[r2SCAN ΔSCF on r2SCAN+rVV10 geometries] H-terminated Si(110) (one H per top-layer Si atom), Mo atom (in ClMoO2; bonded to 2 O and Cl, and to Si of the surface) of the adsorbed product of the step Si-H* + MoO2Cl2 → Si-MoO2Cl* + HCl, coverage 0.80 × 10¹⁴ cm⁻² (remark: not checked against measurements; the product may have lower forms; less sure, as electrons probably drifted into a level that the hole pulls down; less sure for a transition metal in a compound): core-level Mo 3d5/2 binding-energy shift (relative to Mo bonded to 2 O and 2 Cl in gaseous MoO2Cl2) = -4.18 eV, final-state (screening) part of the Mo 3d5/2 shift (relative to Mo bonded to 2 O and 2 Cl in gaseous MoO2Cl2) = -2.94 eV